At the r²SCAN+rVV10 level, Ba2AgPb2AsTe3 (space group #187) shows a bulk modulus of 44 GPa.
According to DFT (r2SCAN), Li14UZr6N14 (space group P-3) (remark: the magnetic order is undecided) has a largest atomic moment of 1.12 μB, a magnetisation of 0.00 T and a lead of parallel spins over the best other order of -4 meV per magnetic atom.
At the r²SCAN+U level, CuReO4 (copper rhenium oxide) (space group #63) shows a net magnetic moment of 0.00 μB/atom.
According to r²SCAN+rVV10, Pr2CoSi (praseodymium cobalt silicide) (space group #160) (remark: 4f levels left out) has a calculated band gap of 0.00 eV.
At the DFT-PBEsol level, a (107)-oriented surface of Co-Pt-Al compound CoPt2Al2 (space group #139) (NM calculation) shows a surface energy of 1.96 J/m2.
According to DFT (r2SCAN), NaTi2W7Si18N36 (space group #187) has a density of 5.41 g/cm³, an energy above competing phases of 55 meV/atom, a cohesive energy of 6.17 eV/atom and a states at Fermi level of 0.13 per eV per atom.
According to r²SCAN+U, a neutral missing O atom in MnHfO3 (manganese hafnium oxide) (space group #32) (at the O-rich extreme) has a formation energy of 6.28 eV.
According to hybrid DFT (HSE06), Si3C3H4 (space group C2221) has a calculated least direct gap of 3.92 eV.